First-principles data

We ran r²SCAN+D3(BJ) on HfSeTe (space group P3m1, #156) and found that its mean atomic volume is 28.0 A^3/atom.
When MgBi2HfO6 (space group R3, #146) (+3% shear strain between [11-20] and [0001]) is calculated with r2SCAN, the elastic strain energy is 1.349 meV per atom and the shear stress τ is 1.033 GPa.
When YInSe2 (space group R-3m) is calculated with PBEsol, the hole effective mass (harmonic mean over directions) is 0.187 m_0, the Voigt–Reuss–Hill shear modulus is 25.43 GPa, the Young's modulus (Voigt–Reuss–Hill average) is 63.62 GPa, the elastic stiffness coefficient c11 is 74.44 GPa and the elastic stiffness coefficient c12 is 19.99 GPa.
When KGaSiSeS3 (space group P1, #1) is calculated with PBEsol, the lowest optical phonon frequency at Γ (imaginary shown as negative) is 50.00 cm^-1, the average high-frequency dielectric constant is 4.766 and the zero-frequency electronic refractive index (directional average) is 2.183.
When Cu3Au-type Pt3Pb is calculated with r2SCAN, the lowest optical phonon frequency at Γ (imaginary shown as negative) is 79.47 cm^-1.
When Na4BaAs2 (space group R-3m, #166) is calculated with PBEsol (remark: without LO-TO splitting), the highest phonon wavenumber at q = 0 (without LO–TO splitting) is 214 cm^-1.
We ran r²SCAN+D3(BJ) on AlBPSb (space group P3m1) (+1% biaxial strain in the (0001) plane) and found that its elastic strain energy is 2.525 meV per atom and its average in-plane stress (σ_xx + σ_yy)/2 (tensile > 0) is 2.247 GPa.
We ran PET-OMat-S (machine-learned potential) on InAlO3 (space group R3c, #161) and found that its bulk modulus is 168 GPa.
We ran r2SCAN on tetragonal silver indium selenide and found that its lattice parameter a is 6.151 Å, its lattice constant c is 11.87 Å, its ρ_calc is 5.627 g/cm³, its ⟨d_NN⟩ is 2.621 Å and its avg. distance from Se to its 4 NNs is 2.633 Å. When AgInSe2 (I-42d) is measured, a = 6.095, c = 11.69 Å (chalcopyrite, 298 K) and the density is 5.81 g/cm³ (chalcopyrite, X-ray).
We ran PBEsol on SrNiGe2 (space group R-3m, #166) and found that its mean atomic volume is 19.7 A^3/atom.
We ran SCAN on Cu2HfBr6 (space group R-3, #148) (remark: doubtful: it includes the strain energy of another functional's geometry) and found that its formation energy per atom is -1.11 eV atom⁻¹.
When BeZn2Se3 (space group Imm2, #44) is calculated with r2SCAN, the lowest optical phonon frequency at Γ (imaginary shown as negative) is 74.00 cm^-1, the Tr(κ_L)/3 at 300 K is 17.02 W m⁻¹ K⁻¹ and the κ_l,avg (300 K, no isotope scattering) is 18.34 W m⁻¹ K⁻¹.